Computed values

| crystal | space group | functional | net spin moment [μB/atom] |
|---|---|---|---|
| Ag₃AuO₁₀Ru₂ | Pmm2 | vdW-DF-cx | 0.0 |
| CrFeNbTa | P4mm | r²SCAN | 0.3 |